Simulation summary

| Compound | Symmetry | Case | Theory | Remark | Surface energy [J/m2] | experiment |
|---|---|---|---|---|---|---|
| TiPtSi | Pnma | (001) surface, 7.4 Å film | PBE | - | 2.2 | - |
| Cd3SSe2(10-10) slab | P-3m1 | thickness t = 3.4 Å | MACE-MPA-0 (machine-learned potential) | - | 0.2 | - |
| PdAuSn8(010) slab | C222 | thickness t = 5.9 Å | PBEsol | doubtful: it includes the strain energy of another functional's geometry | 0.4 | - |
| fcc cobalt metal(001) slab | - | thickness t = 3.5 Å | r²SCAN | doubtful: it includes the strain energy of another functional's geometry | 2.5 | Co (Fm-3m): mean surface energy = 1.95 J/m² (solid at melting point) |
| CrB-type vanadium monoboride(001) slab | - | thickness t = 4.5 Å | r²SCAN | doubtful: it includes the strain energy of another functional's geometry | 4.0 | - |
| β-cristobalite SiO2 | I-42d | (110) surface, 10.6 Å film | r2SCAN+D4 | doubtful: it includes the strain energy of another functional's geometry | 2.3 | SiO2 (amorphous): mean surface energy = 0.26 J/m² (296 K, total surface energy (enthalpy), heat of solution) |
| InI | Cmcm | (100) surface, 4.7 Å film | PBEsol | - | 0.1 | - |
| WMo | Cmmm | (100) surface, 7.9 Å film | SevenNet-0 (machine-learned potential) | - | 4.5 | - |
| Ga2PAs(110) slab | Pmc21 | thickness t = 6.9 Å | PBE | - | 0.5 | - |
| WZ aluminium arsenide(11-20) slab | - | thickness t = 10.0 Å | PBE | doubtful: it includes the strain energy of another functional's geometry | 0.7 | - |
| K (potassium metal) | Im-3m | (110) facet, thickness t = 3.7 Å | PBEsol | - | 0.1 | K (Im-3m): mean surface energy = 0.12 J/m² |
| cubic strontium difluoride(110) slab | - | thickness t = 10.4 Å | PET-MAD-S 1.6 (machine-learned potential) | - | 0.7 | SrF2 (fluorite, Fm-3m): surface energy = 0.356 J/m² (controlled cleavage) |
| Al3NPAs(11-20) slab | P3m1 | thickness t = 3.7 Å | r²SCAN | - | 0.3 | - |
| PtPdGeSi | Pmn21 | (100) surface, 7.2 Å film | MACE-MPA-0 (machine-learned potential) | - | 1.2 | - |
| SrFCl(11-20) slab | P63/mmc | thickness t = 8.2 Å | PBE+D3 | doubtful: it includes the strain energy of another functional's geometry | 0.6 | - |
| MnFeNi(110) slab | I4mm | thickness t = 8.6 Å | MACE-MPA-0 (machine-learned potential) | - | 2.3 | - |